First-principles data

c-CeO2(110) (fluorite, Fm-3m, free-standing slab, 8 cation layers), 2 H2O(ads) per side per cell, cell area 42 Å² by one-shot HSE06 on r2SCAN+rVV10 orbitals and geometries (remark: not checked against measurements; sensitive to the arrangement of H) → IP − IP_bare (each from the bulk valence band edge and averaged over both faces) 0.26 eV
amorphous In-Ga-Zn oxide (In:Ga:Zn = 3:1:1), O atom (bonded to 2 In and 1 Ga; 3.70 Å from the defect) at interstitial H (charge -1; as a hydroxyl; nearest metals In at 2.7 Å, In at 2.7 Å, In at 2.9 Å, In at 3.0 Å and Ga at 3.0 Å) by HSE06 on r2SCAN geometries (remark: such values missed their lab check; a learned potential made the glass; metals trap two of the electrons, and in HSE06 such forms are almost never as stable as charge +1) → electric quadrupole coupling constant C_Q of the O-17 nucleus 5.62 MHz
gas-phase reaction BiH2(NHtBu) → BiH + tBuNH2 by ωB97M(2)//PBE0-D3(BJ) (remark: not checked against measurements; the products need a change of spin) → one-step enthalpy of the transition state relative to the reactants at 298 K 141.3 kJ/mol
amorphous indium zinc oxide with an atomic In:Zn ratio of 2:1, O atom (bonded to 2 In and 1 Zn; 3.34 Å from the defect) at an O vacancy holding two H (charge +2; as one H on metal and a hydroxyl; the missing O was bonded to 4 In; nearest metals In at 2.1 Å, In at 2.2 Å, In at 2.7 Å, In at 3.1 Å and In at 3.5 Å) by r2SCAN (remark: such values missed their lab check; a learned potential made the glass) → electric quadrupole coupling constant C_Q of the O-17 nucleus 5.14 MHz, quadrupolar asymmetry 0.02
amorphous Si3N4 functionalized with NH2 (4.3/nm²) and NH (4.3/nm²), etch step (*N)2(*NH)SiF + H2O(g) → (*N)(*NH)SiF(OH) + *NH (H2O breaking the Si-N back bond (to *N)), Si site with initial bond lengths Si-F 1.61 Å and Si-N 1.70, 1.78, 1.82 Å, breaking the 1.82 Å bond, 1.16 nm² cell by RPBE//r2SCAN+rVV10 (remark: not checked against measurements; its edge-sharing tetrahedra may be unusually reactive; one patch of a glass that a learned potential made; one site of one small amorphous model; the surface is metastable, as it has a lower form) → reaction energy ΔE_r (product relative to isolated reactants) -1.40 eV
In-Ga-Zn oxide (amorphous, 5:1:6 metal atomic ratio), In atom (bonded to 5 O; 3.80 Å from the defect) at an O vacancy holding one H (charge -1; as H on metal; the missing O was bonded to 2 In and 2 Zn; nearest metals Zn at 1.9 Å, In at 2.1 Å, In at 2.1 Å, Zn at 2.5 Å and In at 3.2 Å) by r2SCAN (remark: not checked against measurements; a learned potential made the glass; it may ionize in a larger cell; metals trap two of the electrons, and in HSE06 such forms are almost never as stable as charge +1; without the cell's charged background, about 0.2 eV higher per unit of positive charge; with the core hole its sign may differ) → initial-state contribution to the In 1s binding energy shift from the average over In atoms in the defect-free film 0.47 eV, initial-state contribution to the In 1s binding energy shift, referenced to the same atom with no defect present 0.06 eV
corundum (Al2O3), (C_Al–V_Al) defect complex, charge -1, spin 1/2, about C1 symmetry, nucleus: O with 3 Al at 1.87 to 1.94 Å, with the most spin by r2SCAN on HSE06 geometries → ¹⁷O quadrupole coupling constant -10.6 MHz, spin density integrated over the atom's Voronoi cell 0.665 electrons
gaseous AsF3 by PBE0-D3(BJ) → total dipole moment 2.54 D, orbital energy of the HOMO -10.06 eV, calculated HOMO/LUMO gap, ΔE_H-L 8.92 eV, zero-point vibrational energy 17.8 kJ/mol, entropy at 298 K and standard pressure 289 J/(mol K), harmonic wavenumber of the strongest infrared band 696 cm^-1
Cl/Pt(110) with 18.4 Cl atoms nm⁻² adsorbed on the originally clean surface, removal of one surface atom as Pt(g), periodic surface cell, 0.87 nm² in area by RPBE//r2SCAN+rVV10 (remark: not checked against measurements; a rebuilt layer, which a real surface needn't reach; an upper bound) → removal energy at the easiest site found, with any ligands taken from the surface 4.77 eV
hydroxylated monoclinic HfO2(-111) surface (2.3 terminal OH/nm², 2.3 bridging OH/nm²), Mo atom (bonded to 2 O and 2 Cl, and to 2 O of the surface) of intact adsorbed MoO2Cl2, coverage 0.76 × 10¹⁴ cm⁻² by r2SCAN on r2SCAN+rVV10 geometries → ground-state Bader charge of Mo 2.60 e
HfZrO4 (space group Pc), Ti on Hf's site, polar orthorhombic phase, Hf and Zr in alternate (001) planes, charge +2, spin 1, about C1 symmetry, nucleus: Zr with 7 O at 2.10 to 2.23 Å, 2.19 Å from the atom with the most spin by PBEsol on HSE06 geometries (remark: hardly checked against measurements for such a metal; a lower, rearranged state exists; the isotropic part lacks core polarization) → ⁹¹Zr anisotropic hyperfine coupling constant b (A∥ = a + 2b) 0.20 MHz
3R-MoS2 (space group R3m), Ru_Mo by DD-RSH-CAM (remark: a lower state may be missing) → lowest stable defect charge state -1 e
yttrium–titanium co-doped tetragonal HfO2 (P42/nmc), on 6.25% and 3.12% of cation sites respectively, with 1.56% of O sites vacant as compensation, cell and ions relaxed to zero stress, single Hf29Y2TiO63 SQS cell by r2SCAN+rVV10 (remark: not checked against measurements) → average high-frequency dielectric constant ε_∞ 4.74
rutile TaO2, r²SCAN geometry by PBEsol + Boltzmann transport with a constant mean free path (remark: not checked against measurements; the lattice has imaginary phonons at 295 K in one or more functionals) → transverse ordinary magnetoresistance Δρ/ρ_0 (three-axis mean, B × mean free path = 100 T·nm) 0.17 %, transverse ordinary magnetoresistance Δρ/ρ_0 (three-axis mean, B × mean free path = 1000 T·nm) 11 %, orbital contribution to the longitudinal magnetoresistance at Bλ = 100 T nm, averaged over x, y and z 0.13 %, orbital contribution to the longitudinal magnetoresistance at Bλ = 1000 T nm, averaged over x, y and z 7.2 %
unimolecular decomposition IrI(CO)3⁻ → CO + IrI(CO)2⁻ in vacuum by ωB97M-V//ωB97X-D3(BJ) (remark: not checked against measurements) → reaction energy for dissociation at 0 K 1.08 eV
(110) surface of ZnF2 with one extra ZnF2 unit, reaction Zn(acac)2* → Zn(acac)2(g) at the added Zn atom (originally bonded to 5 F), periodic surface cell, 1.65 nm² in area by RPBE//r2SCAN+rVV10 (remark: not checked against measurements) → E_des of the etch product -0.40 eV
the gas-phase reaction Hf(iPr)4 → HfH(iPr)3 + propene by ωB97M(2)//PBE0-D3(BJ) (remark: not checked against measurements) → reaction enthalpy change, ΔH_rxn (298 K) 111.5 kJ/mol
Si–N scission of a water-solvated silicon nitride cluster (Si(NH2)2F-NHSiH3) by H3PO4 in combination with the H3O⁺ cation, associative reaction path, 1 M etchant as a preformed complex, 3 added explicit waters by ωB97M-V/SMD//B3LYP-D4 (remark: this method missed its lab check) → relative electronic energy of intermediate 3 (adduct, separated reactants as zero) -169.1 kJ/mol, electronic energy of the fourth saddle point (hydrogen transfer) measured from the separated-reactant limit -161.0 kJ/mol, IM4 adduct electronic energy relative to the sum of the isolated reactant energies -199.7 kJ/mol, electronic energy of the fifth transition state relative to the separated reactants (H transfer) -198.8 kJ/mol, electronic energy of INT5 (adduct) relative to the isolated reactants -227.9 kJ/mol, electronic energy of the sixth transition state relative to the separated reactants (Si-N breaks) -170.7 kJ/mol
SiC (space group P6_3mc), 4H, compression ∥ [2-1-10], uniaxial stress condition by PBEsol → compressive true stress σ_true at 12% compressive strain 76.6 GPa, compressive true stress σ_true at 14% compressive strain 94.4 GPa, compressive true stress σ_true at 16% compressive strain 111.4 GPa
bare Ru(0001) slab, I atom (bonded to 3 Ru of the surface) of reacted EtI (split into C2H5 (on Ru) and I (on Ru)), coverage 0.99 × 10¹⁴ cm⁻² by PBEsol ΔSCF on r2SCAN+rVV10 geometries (remark: its lab check passed, but had no case like this; other products may be lower) → BE(I 3d5/2) relative to the Fermi edge with single-line experimental calibration 620.03 eV
amorphous SiO2 with 4.1 OH per nm², reaction [C2H3O2]* + TiCl4 → Cl* + [C2H3O2]TiCl3 at a full inhibitor layer of acetic acid (bound by AcOH + OH* → C2H3O2* + H2O; 3.4 per nm²), less one molecule per cell,, 1.45 nm² cell by r2SCAN+rVV10 (remark: an unconfirmed saddle; one patch of a glass that a learned potential made; the slab has a lower form) → length of the reacting Ti–O bond in the transition-state structure 2.43 angstrom, length of the reacting Cl–Si bond in the transition-state structure 2.47 angstrom, length of the reacting Ti–Cl bond in the transition-state structure 2.40 angstrom, length of the reacting O–Si bond in the transition-state structure 1.82 angstrom
anatase TiO2 with 2 In for Ti and 1 O vacancy in 16 formula units, lowest arrangement found, stress-free, space group Pm, the ideal anatase cell's axes a ≤ b by PBEsol (remark: not checked against measurements; includes local shifts around the defects) → avg. Ti polar shift ∥ a 0.000 angstrom, mean Ti polar displacement ⟨u_b⟩ 0.015 angstrom, mean Ti polar displacement ⟨u_c⟩ 0.025 angstrom, ionic dipole moment per unit volume from formal charges 4.5 μC cm⁻²
the gas-phase reaction MoH2Cp2 + SiCl(OSiH3)3 → MoH2CpCl + Si(OSiH3)3(cyclo[CHCHCHCHCH]), second reactant: a molecular model of a chloride; surface modeled: silica by ωB97X-D3(BJ) → r(Mo–Cl) for the bond formed in the first product 2.25 angstrom, Mayer bond order of the new Mo-Cl bond in the first product 0.99, q_Hirshfeld(Mo) in product 1 0.41 e, newly formed Si–C bond distance in product 2 1.87 angstrom, Si–C Mayer bond order in the second product (new bond) 0.98, Hirshfeld charge of the reaction-site Si atom in the second product 0.56 e
In-Ga-Zn oxide (amorphous, 1:1:2 metal atomic ratio), O atom (bonded to 3 In and 1 Ga at 1.91 to 2.41 Å), non-defective cell, melt-quench realization 5 by HSE06 on r2SCAN geometries (remark: such values missed their lab check; a learned potential made the glass) → electric quadrupole coupling constant C_Q of the O-17 nucleus 1.85 MHz